Zr8ZnSn2 (C2/m)
functional: DFT (r2SCAN)
net spin moment: 0.1 μ_B/atom

silver copper fluoride (Ag6Cu3F14) (P1)
functional: r2SCAN+U
net spin moment: 0.2 μ_B/atom

C6H9GdO9 (P2_1)
functional: r2SCAN+rVV10
net spin moment: 0.3 μ_B/atom

gallium tantalum vanadium selenide (GaTa2V2Se8) (Imm2)
functional: DFT (r2SCAN)
net spin moment: 0.1 μ_B/atom

potassium lead manganese chloride (KPbMnCl5) (C2/c)
functional: r2SCAN+U+rVV10
net spin moment: 0.0 μ_B/atom

potassium neptunium oxide (K4NpO5) (P-1)
functional: DFT (r2SCAN)
net spin moment: 0.0 μ_B/atom

ClCsTe2U (P2_1/m)
functional: r2SCAN+rVV10
net spin moment: 0.0 μ_B/atom

Ni4PdPt4 intermetallic (I4/mmm)
functional: DFT (r2SCAN)
net spin moment: 0.5 μ_B/atom

V3O2(BO3) (P21212)
functional: r2SCAN+U
net spin moment: 0.0 μ_B/atom

Ni2Pd4Cu (P1)
functional: DFT (r2SCAN)
net spin moment: 0.4 μ_B/atom

ZrNiIrAl (F-43m)
functional: DFT (r2SCAN)
net spin moment: 0.0 μ_B/atom

AgCl4OOs (P-1)
functional: r2SCAN+rVV10
net spin moment: 0.1 μ_B/atom